Computed values

As1 Ca1 Fe2 P1 (I4mm) by MACE-MPA-0 (machine-learned potential) → volume 15.4 Å³/atom